Calculations on AsTeSe (C2/m) with HSE06 yield a theoretical band gap with spin-orbit coupling of 0.22 eV.